Calculated properties

At the HSE06 on r²SCAN+rVV10 geometries level, zinc blende ZnS with Ca on 25% of the cation sites (stress-free, one quasi-random Zn36Ca12S48 cell) (remark: not checked against measurements) shows a valence band offset relative to the wurtzite phase (anion-aligned) of 0.00 eV and a conduction-band offset relative to the wurtzite phase, aligned at the anions of -0.08 eV.

At the PBEsol on HSE06 geometries level, La on the Al site complexed with a Cu interstitial defect in α-aluminum oxide (charge +3, spin 1, about C1 symmetry, nucleus: La with 9 O at 2.12 to 2.89 Å, part of the defect, 4.09 Å from the atom with the most spin) (remark: hardly checked against measurements for such a metal; the isotropic part lacks core polarization) shows a ¹³⁹La isotropic hyperfine coupling constant of 4.48 MHz and an axial component T of the ¹³⁹La A-tensor (A∥ = a_iso + 2T) of 5.53 MHz.

According to transition-state theory on HSE06-D3(BJ)//r²SCAN+rVV10 with a CCSD(T) cluster correction, the etch step (*N)3Si(NH2) + HCl(g) → (*N)3SiCl + NH3(g) (HCl replacing NH2) on amorphous Si3N4 with NH2 and NH surface densities of 4.3 and 4.3 nm⁻² (at the Si that starts bonded to N at 1.72, N at 1.75, N at 1.77 and N at 1.77 Å, whose 1.72 Å bond breaks, 1.16 nm² cell) (remark: r2SCAN+rVV10 missed its lab check on barriers; a higher saddle may lie on the way; its edge-sharing tetrahedra may be unusually reactive; one patch of a glass that a learned potential made; one site of one small amorphous model; the saddle covers only a later part of the step; the surface is metastable, as it has a lower form) has a log10 reaction rate (s⁻¹ per free site, from gas, 1 Torr, 250 °C) of -5.1, a log10 reaction rate (s⁻¹ per free site, from gas, 1 Torr, 600 °C) of -1.9, a log10 of the rate constant in s⁻¹ for reaction from the adsorbed state at 25 °C of -18.2, a log10 of the rate constant in s⁻¹ for reaction from the adsorbed state at 250 °C of -4.6 and a log10 of the rate constant in s⁻¹ for reaction from the adsorbed state at 600 °C of 2.6.

At the r²SCAN ΔSCF on r²SCAN+rVV10 geometries level, an S atom (bonded to H and C, and to 2 Rh of the surface) of intact adsorbed MeSH on bare Rh(111) (coverage 1.01 per nm²) (remark: not checked against measurements; at best metastable, as a reacted form is lower) shows a core-level S 2p3/2 binding-energy shift (relative to S bonded to H and C in gaseous MeSH, after adding the adsorbate-free surface's work function) of -0.15 eV, an initial-state part of the S 2p3/2 shift (relative to S bonded to H and C in gaseous MeSH, after adding the adsorbate-free surface's work function) of 3.51 eV and a final-state (screening) part of the S 2p3/2 shift (relative to S bonded to H and C in gaseous MeSH, after adding the adsorbate-free surface's work function) of -3.66 eV.